Simulation summary

AlMe adsorbed on bare Cu(111) (molecular adsorbate, areal density 1.14 nm⁻²) was studied in vdW-DF2, where its d_min(Al_ads-Cu_surf) equals 2.46 Å.
Within rev-vdW-DF2, atomic Al adsorbed on Al-terminated θ-CuAl2(001) is found to have a d_min(Al–Cu), adsorbate Al to surface Cu of 2.69 Å and a shortest Al(adsorbate)–Al(surface) bond length of 2.70 Å.